Simulation summary

Ag2 Cu4 Ga1 Sn1 [Amm2], (010) in-plane biaxial strain of +2% by r²SCAN+rVV10 => DOS within ~0.2 eV of EF 0.262 states/eV per atom
C8 Pb1 Si7 [P3m1] by HSE06@PBE => computed energy band gap 0.95 eV